In4GaScSb6 (Pmm2, orthorhombic) was studied in DFT (PBEsol), where its computed lowest direct band-gap energy E_dir equals 0.192 eV.

C6Al2Cl10N2S4 (P-1, triclinic) (at 0.5 GPa) was studied in DD-r²SCANH, where its computed lowest direct band-gap energy E_dir equals 2.434 eV.

ordered Si0.5Ge0.5O2 (I-4, tetragonal) (applied [100]–[001] shear of +5.4%) was studied in r2SCAN meta-GGA, where its computed lowest direct band-gap energy E_dir equals 5.525 eV.

RuAl2 (Fddd, orthorhombic) (under uniaxial strain of +3.6% in the [010] direction, other dimensions fixed) was studied in AM05 (remark: doubtful: the gap is so narrow that the bands may be crossed or inverted), where its computed lowest direct band-gap energy E_dir equals 1.173 eV.